{"formula": "Ir2Ga", "sg": "Pnma, #62", "xc": "r²SCAN", "compression modulus [GPa]": 278}
{"formula": "Zr3ZnO", "sg": "Cmcm, #63", "case": "(130) facet", "xc": "r²SCAN", "work function [eV]": 3.71}
{"formula": "Y5IrSn3", "sg": "Pnma, #62", "xc": "r²SCAN", "magnetic moment [Bohr magnetons per atom]": 0.00}
{"formula": "RbLiSn2", "sg": "P-1, #2", "xc": "r2SCAN+rVV10", "magnetic moment [Bohr magnetons per atom]": 0.00}
{"formula": "Zn2Ge5N8", "sg": "P-42m, #111", "xc": "HSE06", "magnetic moment [Bohr magnetons per atom]": 0.00}
{"formula": "W2OsN", "sg": "P63/mmc, #194", "case": "(10-11) facet", "xc": "r²SCAN", "surface energy [J/m²]": 3.27}
{"formula": "Pt4Ge3", "sg": "I-43d", "xc": "r²SCAN", "modulus of elasticity in shear [GPa]": 16.7, "modulus of elasticity in tension [GPa]": 47.3}
{"formula": "TiWCo6", "sg": "Fm-3m, #225", "xc": "r²SCAN", "mean atomic volume [Å³/atom]": 11.3}
{"formula": "Ni2Pt7", "sg": "P-31m, #162", "xc": "r²SCAN", "enthalpy of formation [eV atom⁻¹]": -0.09}
{"formula": "Tl2ThI6", "sg": "C2/c, #15", "xc": "r2SCAN+rVV10", "ρ [g/cc]": 6.58, "decomposition energy ΔEd (compound minus competing phases) [meV per atom]": 25, "cohesive energy Ec [eV atom⁻¹]": 3.27}
{"formula": "D0a NbNi3", "xc": "r²SCAN", "computed band gap [eV]": 0.00}
{"formula": "YTiSi", "sg": "P4/nmm, #129", "case": "(001) facet", "xc": "r²SCAN", "work function [eV]": 2.79}
{"formula": "Sr2HfTiO6", "sg": "P21/c", "case": "neutral O vacancy, O-rich", "xc": "r²SCAN", "formation enthalpy [eV]": 6.77}
{"formula": "Sn9Bi6OSe2", "sg": "Cm, #8", "case": "(021) facet", "xc": "r²SCAN", "surface energy [J/m²]": 0.32}
{"formula": "KLi5Nb6O12", "sg": "P31m", "xc": "r²SCAN", "magnetic moment [Bohr magnetons per atom]": 0.00}
{"formula": "BaPtAs2", "sg": "Cmcm", "case": "(010) surface", "xc": "r²SCAN", "work function [eV]": 3.93}
{"formula": "Ge4Te5", "sg": "P-3m1", "xc": "r2SCAN+rVV10", "ρ [g/cc]": 6.29, "decomposition energy ΔEd (compound minus competing phases) [meV per atom]": 27, "cohesive energy Ec [eV atom⁻¹]": 3.21, "DOS at the Fermi level [per eV per atom]": 0.58}
{"formula": "KTbS2", "sg": "R-3m, #166", "case": "(0001) facet", "xc": "r²SCAN", "surface energy [J/m²]": 0.58}
{"formula": "melanothallite (Cu2OCl2)", "xc": "r²SCAN", "ρ [g/cc]": 4.03, "decomposition energy ΔEd (compound minus competing phases) [meV per atom]": 5, "cohesive energy Ec [eV atom⁻¹]": 3.40, "observed": "density = 4080 kg/m³"}
{"formula": "Li2Te·2H2O", "sg": "Cmmm, #65", "case": "(111) facet", "xc": "r2SCAN+rVV10", "surface energy [J/m²]": 0.41}
{"formula": "NaZrTi4NbSi10As2", "sg": "Amm2, #38", "xc": "GGA-PBEsol", "ρ [g/cc]": 4.58, "decomposition energy ΔEd (compound minus competing phases) [meV per atom]": 37, "DOS at the Fermi level [per eV per atom]": 0.28}
{"formula": "MgSi2B12", "sg": "Cmc21", "xc": "HSE06", "computed band gap [eV]": 2.59}
{"formula": "YThBeAl2Si3", "sg": "P63mc, #186", "case": "(0001) facet", "xc": "r²SCAN", "surface energy [J/m²]": 0.93}
{"formula": "ScInSiO5", "sg": "Pnma, #62", "xc": "HSE06", "mean atomic volume [Å³/atom]": 10.6}
{"formula": "Y2Ge3S3Br3", "sg": "P-31m, #162", "xc": "the study of doping limits (r2SCAN+rVV10, against HSE06's band edges)", "p-type dopability limit above the valence band edge [eV]": 0.18}
{"formula": "SrLaZnNbO6", "sg": "P21, #4", "case": "(10-2) facet", "xc": "r²SCAN", "surface energy [J/m²]": 1.19}
{"formula": "PbHfO4", "sg": "Cmmm", "xc": "r²SCAN", "ρ [g/cc]": 9.36, "decomposition energy ΔEd (compound minus competing phases) [meV per atom]": 30, "cohesive energy Ec [eV atom⁻¹]": 5.78}
{"formula": "Nb2CN", "sg": "I41/amd, #141", "xc": "r²SCAN", "magnetic moment [Bohr magnetons per atom]": 0.00}
{"formula": "TaIn", "sg": "P4/nmm, #129", "xc": "r²SCAN", "ρ [g/cc]": 12.01, "cohesive energy Ec [eV atom⁻¹]": 4.95, "DOS at the Fermi level [per eV per atom]": 0.687}
{"formula": "Ca2CrN3", "sg": "P-1", "xc": "r²SCAN", "magnetic moment [Bohr magnetons per atom]": 0.00}
{"formula": "K4La10Te11", "sg": "P-3m1, #164", "case": "ISPIN = 1", "xc": "r2SCAN+rVV10", "mean atomic volume [Å³/atom]": 39.2}
{"formula": "Ni6ZnGa3", "sg": "P21/m, #11", "case": "(10-2) facet", "xc": "r²SCAN", "ΔE_ads(H2O) at the r²SCAN level [eV]": -0.39, "ΔE_ads(NH3) at the r²SCAN level [eV]": -0.82, "adsorption energy of H2O relative to that of NH3 at the r²SCAN level [eV]": 0.43}